DFT results

1T-hafnium(IV) selenide in P-3m1, No. 164 (-1.6% uniaxial deformation along [1-100]) was studied in PET-MAD-S 1.6+D3(BJ) (machine-learned potential), where its volume equals 24.8 Å³/atom.

ordered InAs0.25P0.75 in Pm-3m, No. 221 (+1% uniaxial deformation along [110]) was studied in DFT-r2SCAN, where its volume equals 21.4 Å³/atom.

Within DFT-r2SCAN, ordered Ge0.25Sn0.75 in I-42d, No. 122 is found to have a volume of 31.9 Å³/atom.

Within r2SCAN+SOC, Ba2AuAs in Fm-3m, No. 225 is found to have a volume of 31.7 Å³/atom.

Ba4P2O in Cmce was studied in PET-MAD-S 1.6 (machine-learned potential), where its volume equals 31.8 Å³/atom.

Ti4ZnCoN2 in Amm2 was studied in DFT-PBEsol, where its volume equals 11.7 Å³/atom.

Within DFT-r2SCAN, Ta2Nb2Ru in I4/mmm is found to have a volume of 17.0 Å³/atom.

Mg2ZnS2Te in Cmc2_1, No. 36 was studied in DFT-HSE06, where its volume equals 24.8 Å³/atom.

Within DFT-PBEsol, TiPtFeAl in I-4m2, No. 119 is found to have a volume of 13.5 Å³/atom.

Within DFT-PBEsol, NaAgS in F-43m, No. 216 is found to have a volume of 19.9 Å³/atom.

Within DFT-r2SCAN, CsIrTe2 in R-3m (+2.25% uniaxial strain along [0001]) is found to have a volume of 31.4 Å³/atom.

NdInOSe2 in P4/nmm, No. 129 (at 1.5 gigapascals) was studied in PET-OMat-S (machine-learned potential), where its volume equals 22.3 Å³/atom.

Within HSE03, HfAu4Si in Cmmm, No. 65 is found to have a volume of 17.8 Å³/atom.

TiVRhGa in F-43m, No. 216 was studied in MACE-MPA-0 (machine-learned potential), where its volume equals 14.2 Å³/atom.

Ga2S5 in C2/m, No. 12 was studied in MACE-MPA-0+D3(BJ) (machine-learned potential), where its volume equals 21.6 Å³/atom.

ordered Sn2.5Si1.5C in R3m, No. 160 was studied in DFT (LDA), where its volume equals 19.4 Å³/atom.